LaNiBN [P4/nmm, No. 129], Zn(Ni) defect, substitution level 1/8; SevenNet-0 (machine-learned potential); substitutional energy 0.5 eV
MgGeN₂(112̄0) surface [P3m1, No. 156], 6.4 Å thick film; PBEsol+D3; electron affinity χ 3.9 eV
CoFe(010) surface [Cmmm, No. 65], 15.9 Å thick film; DFT (PBEsol); net magnetic moment μ 2.2 μB/atom
Co₂Cu(100) surface [C2/m, No. 12], 9.0 Å thick film; MEAM (force field); specific surface energy 1.7 J m-2
MnP-type PdSi(010) surface [Pnma, No. 62], 13.8 Å thick film; r2SCAN meta-GGA; electronic DOS in a window of about ±0.2 eV centered on the Fermi energy 0.329 states/eV per atom
ordered SnS₀.₅Se₀.₅ [Pmc2₁, No. 26]; PBE0@PBE; computed direct gap E_g,dir 1.865 eV
GeSiO4 [C2/m]; DFT (PBEsol); a-axis length 9.438 Å; unit cell dimension b 3.625 Å; c-axis lattice parameter 7.230 Å; mass per unit volume 4.771 g/cc; ⟨d_NN⟩ 1.802 Å; interaxial angle β in the conventional cell 112.0 °
SnSi₂C₃ [P3m1, No. 156], neutral V(Si) defect (site 2 of 2), 24-atom supercell, referenced to the pure elements; DFT (PBE); E_f 6.2 eV
rock-salt HfC [Fm-3m], (001) surface, 16.3 Å film; DFT (PBEsol); computed energy gap 0.0 eV
K₂MgZnF₆ [Fm3̄m, No. 225], neutral Mg(K) defect, 30-atom supercell; DFT (PBE) (remark: doubtful); total spin moment m_s of the cell 0.125 μB; maximum site-projected spin moment 0.010 μB
PtS [P42/mmc], (101) surface, 9.2 Å film; RPBE; electron affinity χ 5.0 eV
LiGaS2, (11-20) film, about 8 Å thick (on the ordered crystal's own axes), with Se for the outermost S; PBE+D3(BJ); electron affinity χ 4.0 eV
ordered Sb₂Se₁.₅S₁.₅ [P2/m, No. 10]; PBE+D3(BJ); cell volume per atom 25 Å3/atom
Hf₂Zr₂C₃N [R3̄m, No. 166], neutral V(Zr) defect, 32-atom supercell; DFT (PBEsol); electronic DOS in a window of about ±0.4 eV centered on the Fermi energy 0.264 states/eV per atom
TiMo(010) surface [Cmmm, No. 65], 4.6 Å thick film; r2SCAN meta-GGA; electronic DOS in a window of about ±0.2 eV centered on the Fermi energy 1.163 states/eV per atom
anti-CdCl2-type Y₂C(112̄0) surface, 8.9 Å thick film; DFT-LDA (remark: doubtful: it includes the strain energy of another functional's geometry); specific surface energy 1.4 J m-2